UNi2Ge2 (I4/mmm) by GGA-PBEsol → maximum on-site magnetic moment 1.79 μB, magnetization 0.00 T, magnitude of the spin polarisation of the Fermi-level density of states 0.0 %, min(E_non-FM) − E_FM -43 meV per magnetic atom
MnPa2O6 (P42/mnm) by r2SCAN+U → maximum on-site magnetic moment 4.31 μB, magnetization 0.00 T, min(E_non-FM) − E_FM -1 meV per magnetic atom
KMnO2 (Pmn21) by r2SCAN+U+rVV10 → maximum on-site magnetic moment 3.30 μB, magnetization 0.00 T, min(E_non-FM) − E_FM -47 meV per magnetic atom
Sr2CaRhO6 (P21/c) by r²SCAN → maximum on-site magnetic moment 1.27 μB, magnetization 0.00 T, min(E_non-FM) − E_FM -26 meV per magnetic atom